hexagonal KZnCO3F in P-6c2 by DFT (r2SCAN) => VB1–VB2 splitting 0.18 eV
tetragonal Sn2AgPt9 in P4/mmm by DFT (r2SCAN) => calculated energy gap 0.00 eV
Cs3RbZn2Ge2 in Pm by DFT (r2SCAN) => Ge 4s orbital occupancy per atom 1.7, centroid of the occupied Ge 4s PDOS (E_VBM = 0) -7.55 eV, Ge 4p orbital occupancy per atom 4.1, centroid of the occupied Ge 4p PDOS (E_VBM = 0) -1.26 eV
orthorhombic NpCuLiO4 in Imma by DFT (r2SCAN) => calculated energy gap 0.00 eV
orthorhombic In9Co4Sc11 in Cmmm by DFT (r2SCAN) => shortest Sc–Co distance 2.58 Å, shortest Co–In distance 2.85 Å, shortest Sc–In distance 2.96 Å
monoclinic TaTi2BiO8 in C2/m by DFT (r2SCAN) => mean Bi Bader volume 17.1 Å3, mean Ti Bader volume 7.7 Å3, mean Ta Bader volume 9.0 Å3, mean O Bader volume 14.0 Å3
orthorhombic Ir3Li in Imm2 by DFT (r2SCAN) => calculated Eg^SOC 0.00 eV
Na3PrHo2Se6 in C2/m by r2SCAN+rVV10 shifted to the HSE06 gap => zero-frequency electronic refractive index 2.38, ε_inf 5.64, refractive index at 589 nm 2.54, optical birefringence (λ → ∞) 0.136, 589 nm birefringence 0.185, constringence 11
tetragonal AuCuTl2Cl6 in I4/mmm by r2SCAN+rVV10 => shortest Cu–Cl distance 2.20 Å, shortest Au–Cl distance 2.36 Å, shortest Tl–Cl distance 3.48 Å
monoclinic MgTi2O10P2 in P21/c by DFT (r2SCAN) => mean Mg Bader volume 4.6 Å3, mean Ti Bader volume 7.1 Å3, mean P Bader volume 2.7 Å3, mean O Bader volume 14.9 Å3
trigonal Eu2TlS3 in P-3m1 by r2SCAN+rVV10 => abs(m_spin) on Eu (SOC) 6.46 Bohr magnetons
trigonal Fe3LaBa2O9 in P-3m1 by r2SCAN+U => maximum local spin magnetic moment μ_spin within a sphere 3.77 Bohr magnetons
orthorhombic Ag2SeBr5 in Cmcm by r2SCAN+rVV10 => average partial charge on silver by Bader partitioning 0.53 e, average partial charge on selenium by Bader partitioning 0.62 e, average partial charge on bromine by Bader partitioning -0.34 e
MgSn2Bi in P21/m by r2SCAN+rVV10 => width of the energy range where the principal components of Re ε differ in sign 0.00 eV, mean imaginary part of the interband dielectric function from 800 to 2500 nm 57
tetragonal Ag4PdSc5 in P4/mmm by DFT (r2SCAN) => average partial charge on scandium by Bader partitioning 1.56 e, average partial charge on palladium by Bader partitioning -1.74 e, average partial charge on silver by Bader partitioning -1.51 e
orthorhombic ZrNa2Cs2Te4 in C222 by r2SCAN+rVV10 => VB1–VB2 splitting 0.60 eV